- ZrF4 in amorphous form, reaction Zr* + 4 F* + 2 CH4(g) → Zr vacancy + ZrF2(CH3)2(g) + 2 HF(g) at a top Zr atom (originally bonded to 6 F), surface area of 1.39 nm² per cell: HSE06-D3(BJ)//r2SCAN+rVV10 (remark: r2SCAN+rVV10 missed its lab check on which materials etch; one site of one small amorphous model) overall reaction energy per atom removed 7.35 eV
- HfF4(100) with one added HfF4 unit, reaction Hf* + 4 F* + 4 SiCl4(g) → HfCl4(g) + 4 SiFCl3(g) at the added Hf atom (originally bonded to 6 F), 1.52 nm² cell: rev-vdW-DF2//r2SCAN+rVV10 (remark: r2SCAN+rVV10 missed its lab check on which materials etch) overall reaction energy per atom removed 0.31 eV
- bulk YF3 crystal (space group Pnma), etch reaction YF3(s) + 3 Hhfac(g) → Y(hfac)3(g) + 3 HF(g): RPBE//r2SCAN+rVV10 (remark: only r2SCAN+rVV10 has a lab check's verdict) overall reaction energy per atom removed 1.60 eV
- fluorinated (0001)-oriented alpha-phase Al2O3, fluorine areal density 15.3×10¹⁴ cm⁻², reaction Al* + 3 F* + HNMe2(g) → Al vacancy + AlF2(NMe2)(g) + HF(g) at a top Al atom (originally bonded to 3 O and 3 F), surface area of 1.37 nm² per cell: HSE06-D3(BJ)//r2SCAN+rVV10 (remark: r2SCAN+rVV10 missed its lab check on which materials etch) overall reaction energy per atom removed 5.43 eV
- bulk GaF3 crystal (space group R-3c), etch reaction GaF3(s) + 2 pyridine(g) → GaF3(py)2(g) (py = pyridine): r2SCAN+rVV10 overall reaction energy per atom removed 0.13 eV
- bulk HfF4 crystal (space group C2/c), etch reaction HfF4(s) + Htfac(g) → HfF3(tfac)(g) + HF(g) (tfac = trifluoroacetylacetonate): rev-vdW-DF2//r2SCAN+rVV10 (remark: only r2SCAN+rVV10 has a lab check's verdict) overall reaction energy per atom removed 1.92 eV
- bulk PbF2 (space group Fm-3m), etch reaction PbF2(s) + 2 Hhfac(g) → Pb(hfac)2(g) + 2 HF(g): RPBE//r2SCAN+rVV10 (remark: only r2SCAN+rVV10 has a lab check's verdict) overall reaction energy per atom removed 1.34 eV
- bare (010) surface of β-Ga2O3, reaction Ga* + 3 CF3COOH(g) → Ga vacancy holding 3 H + Ga(CF3COO)3(g) at a top Ga atom (originally bonded to 3 O), surface area of 1.37 nm² per cell: rev-vdW-DF2//r2SCAN+rVV10 (remark: r2SCAN+rVV10 missed its lab check on which materials etch; the surface is metastable, as it has a lower form) overall reaction energy per atom removed -2.98 eV
- fluorinated bixbyite In2O3(111), with 3.4 F per nm², reaction In* + 3 F* + Hacac(g) → In vacancy + InF2(acac)(g) + HF(g) at a top In atom (originally bonded to 3 O and 3 F), 1.78 nm² cell: HSE06-D3(BJ)//r2SCAN+rVV10 (remark: r2SCAN+rVV10 missed its lab check on which materials etch) overall reaction energy per atom removed 5.22 eV
- bulk LaF3 crystal (space group P-3c1), etch reaction LaF3(s) + 3 Hhfac(g) → La(hfac)3(g) + 3 HF(g): r2SCAN+rVV10 overall reaction energy per atom removed 3.39 eV
- bulk ZnCl2 crystal (space group Pna21), etch reaction ZnCl2(s) + NMe3(g) → ZnCl2(NMe3)(g): HSE06-D3(BJ)//r2SCAN+rVV10 (remark: only r2SCAN+rVV10 has a lab check's verdict) overall reaction energy per atom removed 0.54 eV
- m-ZrO2(-111) fluorinated to 18.0 F per nm², reaction Zr* + 4 F* + 3 CH3OH(g) → Zr vacancy + ZrF(OCH3)3(g) + 3 HF(g) at a top Zr atom (originally bonded to already come out onto the surface, 6.4 Å from its site, and has 6 F), reconstructed surface, 1.33 nm² cell: RPBE//r2SCAN+rVV10 (remark: r2SCAN+rVV10 missed its lab check on which materials etch; the surface has many rebuilt forms, and lower ones may exist; the surface is metastable, as it has a lower form) overall reaction energy per atom removed 2.39 eV
- bulk MgF2 crystal (space group P42/mnm), etch reaction MgF2(s) + 2 HBr(g) → MgBr2(g) + 2 HF(g): ωB97M-V//r2SCAN+rVV10 (remark: only r2SCAN+rVV10 has a lab check's verdict) overall reaction energy per atom removed 3.58 eV
- NiCl2(10-14), reaction Ni* + 2 Cl* + HNMe2(g) → Ni vacancy + NiCl(NMe2)(g) + HCl(g) at a top Ni atom (originally bonded to 5 Cl), surface area of 1.44 nm² per cell: HSE06-D3(BJ)//r2SCAN+rVV10 (remark: r2SCAN+rVV10 missed its lab check on which materials etch) overall reaction energy per atom removed 4.08 eV
- clean w-ZnO(10-10), reaction Zn* + 2 CF3COOH(g) → Zn vacancy holding 2 H + Zn(CF3COO)2(g) at a top Zn atom (originally bonded to 3 O), surface area of 1.34 nm² per cell: HSE06-D3(BJ)//r2SCAN+rVV10 (remark: r2SCAN+rVV10 missed its lab check on which materials etch) overall reaction energy per atom removed -0.19 eV
- fluorinated bixbyite Y2O3(111), with 3.1 F per nm², reaction Y* + 3 F* + 2 SiCl4(g) → Y vacancy + YFCl2(g) + 2 SiFCl3(g) at a top Y atom (originally bonded to 3 O and 3 F), 1.94 nm² cell: HSE06-D3(BJ)//r2SCAN+rVV10 (remark: r2SCAN+rVV10 missed its lab check on which materials etch) overall reaction energy per atom removed 7.60 eV
- α-AlF3(01-12) with one extra AlF3 formula unit, reaction Al* + 3 F* + 3 SiBr4(g) → AlBr3(g) + 3 SiFBr3(g) at the added Al atom (originally bonded to 5 F), surface area of 1.92 nm² per cell: ωB97M-V//r2SCAN+rVV10 (remark: r2SCAN+rVV10 missed its lab check on which materials etch) overall reaction energy per atom removed 2.37 eV
- sixfold-coordinated site on ScF3(100), reaction Sc* + 3 F* + SiCl4(g) → Sc vacancy + ScF2Cl(g) + SiFCl3(g) at a top Sc atom (originally bonded to 6 F), surface area of 1.62 nm² per cell: HSE06-D3(BJ)//r2SCAN+rVV10 (remark: r2SCAN+rVV10 missed its lab check on which materials etch; includes a rearrangement of the surface; the vacancy's form may be peculiar to r2SCAN+rVV10) overall reaction energy per atom removed 4.69 eV
- amorphous HfO2 film surface carrying 6.7 fluorine atoms per nm², reaction Hf* + 4 F* + HNMe2(g) → Hf vacancy + HfF3(NMe2)(g) + HF(g) at a top Hf atom (originally bonded to 5 F and 1 O), surface area of 1.19 nm² per cell: ωB97M-V//r2SCAN+rVV10 (remark: r2SCAN+rVV10 missed its lab check on which materials etch; one patch of a glass that a learned potential made; the surface is metastable, as it has a lower form) overall reaction energy per atom removed 5.59 eV
- bulk InF3 (space group R-3c), etch reaction InF3(s) + 2 CH4(g) → InF(CH3)2(g) + 2 HF(g): r2SCAN+rVV10 overall reaction energy per atom removed 5.03 eV
- LiF(100), reaction Li* + F* + HBr(g) → Li vacancy + LiBr(g) + HF(g) at a top Li atom (originally bonded to 5 F), surface area of 1.18 nm² per cell: rev-vdW-DF2//r2SCAN+rVV10 (remark: r2SCAN+rVV10 missed its lab check on which materials etch) overall reaction energy per atom removed 3.41 eV
- CuCl(110), reaction Cu* + Cl* + NH3(g) → Cu vacancy + Cu(NH2)(g) + HCl(g) at a top Cu atom (originally bonded to 3 Cl), surface area of 1.60 nm² per cell: ωB97M-V//r2SCAN+rVV10 (remark: r2SCAN+rVV10 missed its lab check on which materials etch; the whole slab distorted, so it may not be the real surface) overall reaction energy per atom removed 4.58 eV
- bulk LaCl3 (space group P63/m), etch reaction LaCl3(s) + Hacac(g) → LaCl2(acac)(g) + HCl(g): ωB97M-V//r2SCAN+rVV10 (remark: only r2SCAN+rVV10 has a lab check's verdict) overall reaction energy per atom removed 3.06 eV
- bulk CaF2 crystal (space group Fm-3m), etch reaction CaF2(s) + HBr(g) → CaFBr(g) + HF(g): ωB97M-V//r2SCAN+rVV10 (remark: only r2SCAN+rVV10 has a lab check's verdict) overall reaction energy per atom removed 4.17 eV
- CoCl2(10-14), reaction Co* + 2 Cl* + 2 HBr(g) → Co vacancy + CoBr2(g) + 2 HCl(g) at a top Co atom (originally bonded to 5 Cl), surface area of 1.49 nm² per cell: HSE06-D3(BJ)//r2SCAN+rVV10 (remark: r2SCAN+rVV10 missed its lab check on which materials etch) overall reaction energy per atom removed 2.73 eV
- ZnF2(110), reaction Zn* + 2 F* + SiI4(g) → Zn vacancy + ZnFI(g) + SiFI3(g) at a top Zn atom (originally bonded to 5 F), surface area of 1.65 nm² per cell: ωB97M-V//r2SCAN+rVV10 (remark: r2SCAN+rVV10 missed its lab check on which materials etch) overall reaction energy per atom removed 2.31 eV
- bulk MgO crystal (space group Fm-3m), etch reaction MgO(s) + 2 HCl(g) + NH3(g) → MgCl2(NH3)(g) + H2O(g): HSE06-D3(BJ)//r2SCAN+rVV10 (remark: only r2SCAN+rVV10 has a lab check's verdict) overall reaction energy per atom removed 0.35 eV
- bulk SnF4 crystal (space group I4/mmm), etch reaction SnF4(s) + 2 HNMe2(g) → SnF2(NMe2)2(g) + 2 HF(g): RPBE//r2SCAN+rVV10 (remark: only r2SCAN+rVV10 has a lab check's verdict) overall reaction energy per atom removed 1.32 eV
- NiF2(110), reaction Ni* + 2 F* + Hhfac(g) → Ni vacancy + NiF(hfac)(g) + HF(g) at a top Ni atom (originally bonded to 5 F), surface area of 1.20 nm² per cell: r2SCAN+rVV10 (remark: this method missed its lab check on which materials etch) overall reaction energy per atom removed 4.83 eV
- HfOF2 in amorphous form, reaction Hf* + 4 F* + 2 SiCl4(g) → Hf vacancy + HfF2Cl2(g) + 2 SiFCl3(g) at a top Hf atom (originally bonded to 6 F), surface area of 1.39 nm² per cell: r2SCAN+rVV10 (remark: this method missed its lab check on which materials etch; one site of one small amorphous model) overall reaction energy per atom removed 2.23 eV